Compound, Symmetry, Method, States at the Fermi level [per eV per atom]
AuZnSb2, Cm, r²SCAN, 0.36
La2Rh4ZnGe3, "P-4m2, #115", r²SCAN, 0.65
La2Th, I4/mmm, r²SCAN, 0.98
ScPdAg2, "F-43m, #216", r²SCAN, 0.49
LaMn2Al9, "P6/mmm, #191", r²SCAN, 0.33
La3NiAu3, "Imm2, #44", r²SCAN, 0.69
BaZn3, "P6_3/mmc, #194", r²SCAN, 0.46
Hf2IrPt5, "Pbam, #55", r²SCAN, 0.41